PBE run on Cu2RuTa [#123] finished: direction-averaged resistivity scaling figure of merit (ρ_0λ) = 11.14 10⁻¹⁶ Ω m², basal-plane ρλ = 9.191 10⁻¹⁶ Ω m², (ρλ)_c = 19.34 10⁻¹⁶ Ω m², VRH Poisson's ratio = 0.355, polycrystalline longitudinal sound velocity = 4.849 km s⁻¹, polycrystalline transverse sound velocity = 2.298 km s⁻¹